DFT results

Bi1 K1 S1 Se1 in R3m, rhombohedral was studied in PBEsol (remark: without LO-TO splitting), where its highest-frequency Γ mode without LO–TO splitting equals 224 1/cm.
Au2 In1 Sb1 in P4/mmm, tetragonal was studied in PET-MAD-S 1.6 (machine-learned potential) (remark: without LO-TO splitting), where its highest-frequency Γ mode without LO–TO splitting equals 124 1/cm.
Within PET-MAD-S 1.6+D3(BJ) (machine-learned potential), F1 H5 Rb2 Si1 in I4mm, tetragonal (remark: without LO-TO splitting) is found to have a highest-frequency Γ mode without LO–TO splitting of 1870 1/cm.
Within PBEsol, Y2ZrSb3 in I4/mmm (remark: without LO-TO splitting) is found to have a highest-frequency Γ mode without LO–TO splitting of 197 1/cm.
Within PET-OMAD-S (machine-learned potential), Al1 Pt2 Si1 Zn4 in P-6m2, hexagonal (remark: without LO-TO splitting) is found to have a highest-frequency Γ mode without LO–TO splitting of 382 1/cm.
Ba2CaS3 in Immm was studied in PBEsol (remark: without LO-TO splitting), where its highest-frequency Γ mode without LO–TO splitting equals 227 1/cm.
Al4 Cu1 Ni5 in P4/mmm, tetragonal was studied in PBEsol (remark: without LO-TO splitting), where its highest-frequency Γ mode without LO–TO splitting equals 371 1/cm.
Within MACE-MPA-0+D3(BJ) (machine-learned potential), Al2 In1 N1 P2 in I-4m2, tetragonal (remark: without LO-TO splitting) is found to have a highest-frequency Γ mode without LO–TO splitting of 487 1/cm.
Within PBEsol, Al2 Ga3 P4 Sb1 in Cm, monoclinic (remark: without LO-TO splitting) is found to have a highest-frequency Γ mode without LO–TO splitting of 435 1/cm.
SrCaHgP2 in Cmc21 was studied in PBEsol (remark: without LO-TO splitting), where its highest-frequency Γ mode without LO–TO splitting equals 281 1/cm.
Within PBEsol, ScPdSi in P-6m2 (remark: without LO-TO splitting) is found to have a highest-frequency Γ mode without LO–TO splitting of 346 1/cm.
CoPtNi2 in I-4m2 was studied in PBEsol (remark: without LO-TO splitting), where its highest-frequency Γ mode without LO–TO splitting equals 254 1/cm.
Within r2SCAN+rVV10, In1 Sb1 Se5 Sn2 in Cmc2_1, orthorhombic (remark: without LO-TO splitting) is found to have a highest-frequency Γ mode without LO–TO splitting of 243 1/cm.
Within PBEsol, O3 V1 Zn1 in P-1, triclinic (remark: without LO-TO splitting) is found to have a highest-frequency Γ mode without LO–TO splitting of 852 1/cm.
Within PBEsol, Ir2 La3 Pt1 Sn3 in P-62m, hexagonal (remark: without LO-TO splitting) is found to have a highest-frequency Γ mode without LO–TO splitting of 178 1/cm.
Within PET-OMat-S (machine-learned potential), Co2 Ni1 Pd1 in P-6m2, hexagonal (remark: without LO-TO splitting) is found to have a highest-frequency Γ mode without LO–TO splitting of 290 1/cm.